Task: estimate the PBE result for BiNbTe₄(100) surface [Pmn2₁] (d_slab = 5.7 Å) (remark: doubtful: it includes the strain energy of another functional's geometry).
Answer: surface formation energy 0.30 J m-2

Q: What does PET-OMat-S (machine-learned potential) give for CdZnTe₂(110) surface [I4̄2d] (d_slab = 6.7 Å)?
A: The surface formation energy is 0.23 J m-2.

Q: What does PBE give for the (0001) surface of hcp Sc [P63/mmc] (10.2 Å film) (remark: doubtful: it includes the strain energy of another functional's geometry)?
A: The surface formation energy is 1.28 J m-2.

Q: What does MACE-MPA-0 (machine-learned potential) give for IrCoGeSi(001) surface [P2₁] (d_slab = 14.3 Å)?
A: The surface formation energy is 1.79 J m-2.

Task: estimate the r²SCAN result for zinc-blende AlAs(110) surface [F4̄3m] (d_slab = 6.0 Å) (remark: doubtful: it includes the strain energy of another functional's geometry).
Answer: surface formation energy 0.92 J m-2

Q: What does PBEsol give for Al₂AsSb(112̄0) surface [R3m] (d_slab = 4.2 Å)?
A: The surface formation energy is 0.55 J m-2.

Task: estimate the r²SCAN result for W₂MoSi₆(001) surface [C222] (d_slab = 19.9 Å) (remark: doubtful: it includes the strain energy of another functional's geometry).
Answer: surface formation energy 2.12 J m-2

Task: estimate the PBE result for HfZr(112̄0) surface [P6̄m2] (d_slab = 9.5 Å) (remark: doubtful: it includes the strain energy of another functional's geometry).
Answer: surface formation energy 1.73 J m-2

Q: What does PBEsol give for CsGaSe₃(010) surface [P2₁/c] (d_slab = 12.8 Å)?
A: The surface formation energy is 0.11 J m-2.

Q: What does PBE give for NiCuZn₂(110) surface [P4/mmm] (d_slab = 7.7 Å)?
A: The surface formation energy is 1.35 J m-2.

Q: What does PBE give for the (100) surface of LiFeAs [P4/nmm] (3.8 Å film)?
A: The surface formation energy is 1.01 J m-2.

Q: What does SevenNet-0+D3(BJ) (machine-learned potential) give for Sc₂GaN₃(010) surface [Immm] (d_slab = 4.5 Å)?
A: The surface formation energy is 1.42 J m-2.

Task: estimate the PBEsol result for B2 FeRh(110) surface (d_slab = 4.2 Å).
Answer: surface formation energy 2.17 J m-2

Task: estimate the PW91 result for Hf₂ZrTi₂N₅(110) surface [I4/mmm] (d_slab = 4.4 Å) (remark: doubtful: it includes the strain energy of another functional's geometry).
Answer: surface formation energy 1.45 J m-2

Task: estimate the MACE-MPA-0+D3(BJ) (machine-learned potential) result for Li₂TaSbO₆(112̄0) surface [R3̄] (d_slab = 10.3 Å).
Answer: surface formation energy 1.50 J m-2

Q: What does PBE give for Zn₃O₂S(100) surface [Imm2] (d_slab = 3.5 Å)?
A: The surface formation energy is 0.38 J m-2.